DFT results

We ran PBEsol on tetragonal Be2SnPbSb4 (I-4) and found that its density of states N(E) averaged over approximately E_F ± 0.4 eV is 0.137 states/eV per atom, its G_VRH is 26.67 GPa, its polycrystalline Young's modulus (Hill) is 67.79 GPa, its ω_max(Γ) of the simulation cell is 495.9 cm⁻¹, its ΔH_mix relative to BeSnSb2 (I-42d) and BePbSb2 (I-42d) is 0.822 meV/atom and its polycrystalline Poisson's ratio ν (Hill average) is 0.271. When rocksalt SnAs is calculated with HSE12, the density of states N(E) averaged over approximately E_F ± 0.4 eV is 0.259 states/eV per atom. We ran r2SCAN+D3(BJ) on tetragonal Ba6InGaO10 (I-42m) (+1.5% biaxial strain in the (001) plane) and found that its density of states N(E) averaged over approximately E_F ± 0.4 eV is 1.097 states/eV per atom, its strain energy is 2.578 meV/atom and its average in-plane stress (tensile positive) is 1.507 GPa. When monoclinic Ca2AgAuP2 (C2/m) is calculated with optB88-vdW, the density of states N(E) averaged over approximately E_F ± 0.4 eV is 0.166 states/eV per atom. We ran TM on hexagonal SrNi2Al9 (P6/mmm) and found that its density of states N(E) averaged over approximately E_F ± 0.4 eV is 0.350 states/eV per atom. We ran SCAN+rVV10 on Ti3AlCN (P-3m1) and found that its density of states N(E) averaged over approximately E_F ± 0.4 eV is 0.396 states/eV per atom. We ran r2SCAN+rVV10 on monoclinic Sn4SeTe7 (Cm) (on the lattice of Mo4SeTe7) and found that its density of states N(E) averaged over approximately E_F ± 0.4 eV is 0.521 states/eV per atom. We ran WC on orthorhombic Rh3Sn (Fmmm) and found that its density of states N(E) averaged over approximately E_F ± 0.4 eV is 1.102 states/eV per atom. We ran revTPSS on GeSn2 (P3m1) (+1.5% uniaxial strain along [0001]) and found that its density of states N(E) averaged over approximately E_F ± 0.4 eV is 0.146 states/eV per atom. We ran PBEsol on Sr2MgAlIn2 (P1) and found that its density of states N(E) averaged over approximately E_F ± 0.4 eV is 0.456 states/eV per atom. We ran r2SCAN on orthorhombic Ti4TaV3Mn2 (Amm2) and found that its density of states N(E) averaged over approximately E_F ± 0.4 eV is 1.305 states/eV per atom and its ω_max(Γ) of the simulation cell is 320.7 cm⁻¹. When Zr3NbV4Ge4 (I4mm) is calculated with r2SCAN+D3(BJ)-ATM, the density of states N(E) averaged over approximately E_F ± 0.4 eV is 0.458 states/eV per atom.